[DFT-PBEsol] triclinic As4Zr7 (P-1, no. 2), point defect Vac(Zr)^{0} (site 3 of 8), supercell of 44 atoms, under zirconium-rich conditions: formation enthalpy = 2.69 eV
[hybrid DFT (HSE06)] orthorhombic F3Gd(010), t_film = 10.4 Å: magnetic moment = 1.75 μB/atom
[WC] CaCl6Mn, point defect Vac(Cl)^{0} in a sheet, 32 atoms/cell: E_vac − E_VBM = 6.64 eV
[hybrid DFT (HSE06)] tetragonal CdGeIn2N4 (I-42m, no. 121), point defect Ar(i)^{0}, 32 atoms per supercell, pure elements as reference (remark: doubtful: it includes the strain energy of another functional's geometry): formation enthalpy = 8.13 eV